Calculated properties

Calculations on Ni2PAs in P3m1 with PBEsol yield a DOS within ~0.4 eV of E_F of 0.538 states/eV per atom.
With rVV10, we obtain for a neutral Te_Mo center (site 2 of 2) in WMoTe4 in Pm (cell size N_atoms = 24) a DOS within ~0.4 eV of E_F of 0.382 states/eV per atom.
With PBEsol, we obtain for a S_P center in WP in P-6m2 (1 of 18 replaced) a DOS within ~0.4 eV of E_F of 0.369 states/eV per atom.
Calculations on insizwaite (PtBi2) with PBEsol (remark: doubtful) yield a DOS within ~0.4 eV of E_F of 0.354 states/eV per atom.